- Sr3OS2 (C2/c): DFT (r2SCAN) effective hole mass along a direction tilted 3° from the c axis 0.39 mₑ, effective hole mass along a direction tilted 3° from the normal to the b–c plane 1.3 mₑ, m_h* along b 2.9 mₑ
- W2ZnO6 (Cc): r2SCAN+U effective mass of holes at 26° to the a-axis 5.1 mₑ, m_h* along b 5.4 mₑ, hole effective mass at 26° from the c* axis 7.2 mₑ
- Ru2CaBa3O9 (P63/mmc): DFT (r2SCAN) in-plane (ab) hole effective mass 5.1 mₑ, hole effective mass along c 3.2 mₑ
- Th2La2S7 (Imm2): DFT (r2SCAN) m_h* along b 0.36 mₑ, effective hole mass parallel to a 0.69 mₑ, hole effective mass along c 2.6 mₑ
- CoCa2O4 (P21/c): r2SCAN+U effective hole mass along a direction tilted 23° from the normal to the b–c plane 5.7 mₑ, m_h* along b 15 mₑ, effective mass of holes in the [10−1] direction 19 mₑ
- Cr2EuKO8 (C2/m): DFT (r2SCAN) effective hole mass parallel to a 4.7 mₑ, m_h* along b 14 mₑ
- Sr2Mn3H2P4O16 (P21/c): r2SCAN+U hole effective mass along c 36 mₑ
- BaGaB4O8(OH)·H2O (P-1): DFT (r2SCAN) hole mass 16° off the (010) normal 5.1 mₑ, effective hole mass along a direction tilted 3° from the c axis 8.4 mₑ, effective mass of holes at 16° to the a-axis 23 mₑ